Compound & Space group & System & Method & Remark & Result \\
\hline
ordered Si0.5Ge0.25Sn0.25 & No. 40 & (100) surface, 10.0 Å film, hydrogen-capped & DFT-LDA & - & CBM depth below vacuum 3.58 eV \\
PtSSe & No. 164 & sheet, 2 layers & DFT-LDA & doubtful & CBM depth below vacuum 5.53 eV \\
ordered Sr0.5Ca0.5Ga & No. 38 & (010) surface, 4.1 Å film & DFT-LDA & doubtful & work function 1.56 eV \\
Ga3Rh2RuSc3 & No. 189 & neutral scandium vacancy (V_Sc), 27-atom cell & HSE06 hybrid DFT & - & D(E) averaged from about 0.4 eV below to about 0.4 eV above E_F 0.513 states/eV per atom \\
Zr4C2NO & No. 166 & neutral oxygen vacancy (V_O), 32-atom cell & r2SCAN meta-GGA & - & D(E) averaged from about 0.4 eV below to about 0.4 eV above E_F 0.294 states/eV per atom \\
Sn3Pd2RhY2La & No. 38 & (010) surface, 19.4 Å film & AM05 & - & work function 2.77 eV \\
Al6ZnPdSr2 & No. 148 & indium substituting for aluminum (In_Al), 1 in 24 & r2SCAN meta-GGA & - & cell length a 6.633 Å; length of lattice vector c 17.36 Å; average nearest-neighbor distance at the 7-coordinate dopant site 2.831 Å; change in average atomic volume 0.982 % \\
Ir5Cr & No. 123 & - & optB88-vdW & - & D(E) averaged from about 0.2 eV below to about 0.2 eV above E_F 0.934 states/eV per atom \\
triclinic WCuO4 & - & (100) surface, 4.6 Å film & r2SCAN meta-GGA & not the ground state & total magnetic moment per atom 0.17 μB/atom \\
Pt3MnO8 & - & neutral oxygen vacancy (V_O) (next to 1 Mn and 2 Pt) in a sheet, 36-atom cell & r2SCAN+rVV10 & not the ground state & total spin moment per cell 9 μB; largest atomic spin magnetic moment 2.869 μB \\
VTiSc2O6 & No. 146 & neutral vanadium vacancy (Vac_V), 40-atom cell, from the pure elements & DFT-LDA & not the ground state; doubtful: it includes the strain energy of another functional's geometry & formation enthalpy 1.18 eV \\
CuPbF4 & No. 12 & (010) surface, 8.6 Å film & HSE06 hybrid DFT & - & computed energy gap 3.58 eV \\